Mg_Ti substitutional defect at the 180° DW on (100) in tetragonal BaTiO3, a and b fixed to the SrTiO3 lattice, q = -2, defect site (0.5, 0.5, 0.5) in the paraelectric reference cell, 65 Å² of wall per defect / PBEsol on r2SCAN+rVV10 geometries (remark: not checked against measurements; the defect partly reverses its neighbours; uncorrected for its images' field, which can attract the wall) / trapping energy of the defect at the domain wall, positive if attractive 0.034 eV / absolute difference in defect energy between the two domains 0.000 eV
La_Hf at the 180° domain wall on (010) in polar orthorhombic HfO2 (space group Pca2_1), with the tetragonal pattern reversed and the polar layers in register, which is locally Pbca, at -2% biaxial strain across the polar axis, charge -1, defect at (0, 0, 0) of the non-polar parent's cell, one defect per 52 Å² of wall / HSE06 on r2SCAN+rVV10 geometries (remark: not checked against measurements; uncorrected for its images' field, which can attract the wall) / trapping energy of the defect at the domain wall, positive if attractive 0.064 eV / absolute difference in defect energy between the two domains 0.001 eV
Mg_Hf at the 180° domain wall on (010) in polar orthorhombic HfO2 (space group Pca2_1), defect at (0, 0, 0) of the nonpolar prototype cell, charge state -2, one per 53 Å² of a wall that preserves the tetragonal pattern and polar-layer registry / HSE06 on r2SCAN+rVV10 geometries (remark: not checked against measurements; uncorrected for its images' field, which can attract the wall) / trapping energy of the defect at the domain wall, positive if attractive 0.051 eV / absolute difference in defect energy between the two domains 0.000 eV